Computed values

With DFT (LDA), we obtain for a Nb atom occupying a Mo lattice site in MoSiC2 [No. 186] (25% Nb) a density of states within about 0.4 eV of the Fermi energy of 0.437 states/eV per atom. Calculations on a neutral W interstitial in NbWS4 [P-6m2] (24-atom cell) with DFT (LDA) yield a density of states within about 0.4 eV of the Fermi energy of 0.315 states/eV per atom. With DFT (r2SCAN), we obtain for a neutral vacancy on the As sublattice (site 4 of 6) in Zr2As3P [No. 6] (24-atom cell) a density of states within about 0.4 eV of the Fermi energy of 0.291 states/eV per atom. Calculations on a Ge atom occupying an Al lattice site (next to 6 Al and 6 Ti) in Al3RuTi2 [No. 119] (8.33% Ge) with MS2 yield a density of states within about 0.4 eV of the Fermi energy of 0.501 states/eV per atom. With DFT-PBEsol, we obtain for a Ti atom occupying a Hf lattice site in Hf2CN [No. 166] (25% Ti) a density of states within about 0.4 eV of the Fermi energy of 0.255 states/eV per atom. Calculations on a P atom occupying a Te lattice site (site 2 of 4) in a sheet of MoWTe4 (4.17% P) with DFT-PBE yield a density of states within about 0.4 eV of the Fermi energy of 0.263 states/eV per atom. With DFT (r2SCAN), we obtain for C15 Zn2Hf a density of states within about 0.4 eV of the Fermi energy of 0.872 states/eV per atom. Calculations on neutral antisite Co on the Ir sublattice in NiCoIrSi6 [No. 44] (36-atom cell) with DFT (r2SCAN) yield a density of states within about 0.4 eV of the Fermi energy of 0.235 states/eV per atom.